Calculated properties

[r²SCAN] Ta2N (P-31m), Cl_i defect, lowest-energy site, Cl kicks out N and occupies its site, Cl coordinated by 6 Ta and 1 N, host N displaced off-lattice: minimum Cl-Ta distance = 2.32 Å, minimum Cl-N distance = 2.67 Å, Cl offset from the closest perfect-lattice N position (a vacancy) = 0.21 Å